lone silver adatom on otherwise adsorbate-free β-Si3N4(0001)
functional: HSE06+D3(BJ)//r²SCAN+rVV10
remark: the same calculation in r2SCAN+rVV10 missed its lab check on metal adatoms; it lies within the top layers, so is no ordinary adatom; the surface is metastable, as it has a lower form
adatom adsorption energy, E_ads = E(slab+atom) − E(slab) − E(atom): -2.288 eV

SrF2(111), reaction Sr* + PEt3(g) → Sr(PEt3)* at a top Sr atom (originally bonded to 7 F), 1.29 nm² cell
functional: HSE06-D3(BJ)//r²SCAN+rVV10
remark: not checked against measurements
reaction energy for uptake of the ligand: -0.97 eV

NbSi2 (niobium disilicide) (P6_222, hexagonal), yttrium diffusion via vacancies, on Nb's site, paired with a vacancy of Nb
functional: r²SCAN
QTAIM charge of Y in the ground-state configuration: 1.39 e
local magnetic moment on Y in the most stable configuration: 0 μ_B
relaxation volume in the lowest-energy state: 7.1 Å3
shortest Y-Si distance in the lowest-energy state: 2.70 Å
shortest Y-Nb distance in the lowest-energy state: 3.23 Å

amorphous In-Ga-Zn oxide (In:Ga:Zn = 2:2:1), O atom (of a hydroxyl; neighbours Ga at 1.93 Å (which has 4 O), Zn at 2.05 Å (4 O), In at 2.24 Å (6 O); H at 0.980 Å; 0.98 Å from the defect) at interstitial H (charge +1; as a hydroxyl; nearest metals Ga at 2.4 Å, Zn at 2.6 Å, In at 2.7 Å, Ga at 2.8 Å and In at 2.9 Å), 1 eV broadening, energy scale calibrated to ZnO's measured peak
functional: r²SCAN with a full core hole
remark: not checked against measurements; a learned potential made the glass
maximum cross section σ_max of the sole O K-edge absorption peak: 1.77 Mb

Si(100)-(2×1), with one F on each dimer atom, N atom (bonded to 2 C and Hf; N-C 1.45 Å, N-Hf 2.00 Å) of intact adsorbed HfCp(NMe2)3, coverage 0.85 per nm²
functional: PBEsol ΔSCF on r²SCAN+rVV10 geometries
remark: not checked against measurements; partly dissociated, with a bond stretched by over 18%; at best metastable, as a reacted form is lower
nitrogen 1s core-electron binding-energy shift relative to N bonded to 2 C and Hf in gaseous HfCp(NMe2)3, averaged over 3 such atoms: 1.05 eV

InAs (110) surface, otherwise clean, reaction Cl* + H* → HCl(g) (recombinative desorption) at two bonded surface atoms (In-Cl and As-H), 1.57 nm² cell
functional: transition-state theory on r²SCAN+rVV10
remark: this method missed its lab check on barriers
log k (base 10, s⁻¹), 400 °C: 4.3
log k (base 10, s⁻¹), 550 °C: 5.9
log k (base 10, s⁻¹), 700 °C: 7.0

amorphous SiO2 with 1.4 free OH per nm², etch step (*O)2SiF2 + HF(g) + NH3(g) → (*O)SiF3 + *OH + NH3(g) (HF breaking the Si-O back bond, with NH3 as the proton's relay; once the site has reacted with 1 HF), at the Si that starts bonded to F at 1.58, F at 1.58, O at 1.59 and O at 1.61 Å, whose 1.59 Å bond breaks, 1.45 nm² cell
functional: transition-state theory on rev-vdW-DF2//r²SCAN+rVV10
remark: r2SCAN+rVV10 missed its lab check on barriers; a barrierless path may exist; one patch of a glass that a learned potential made; one site of one small amorphous model; other bonds change too; the products lie above the transition state; the saddle may be that of another motion; the surface is metastable, as it has a lower form
log10 of the barrier-crossing rate constant in s⁻¹, from an intermediate, at 25 °C: 2.3
log10 of the barrier-crossing rate constant in s⁻¹, from an intermediate, at 250 °C: 7.5
log10 of the barrier-crossing rate constant in s⁻¹, from an intermediate, at 600 °C: 10.3

amorphous Ga-Zn oxide (Ga:Zn = 5:1), O atom (bonded to 3 Ga; 3.70 Å from the defect) at interstitial H (charge +1; as a hydroxyl; nearest metals Ga at 2.5 Å, Ga at 2.6 Å, Ga at 2.6 Å, Ga at 2.7 Å and Ga at 3.3 Å)
functional: r²SCAN
remark: such values missed their lab check; a learned potential made the glass; includes a lasting rearrangement of the glass
electric quadrupole coupling constant C_Q of the O-17 nucleus: 5.07 MHz
EFG asymmetry parameter η: 0.70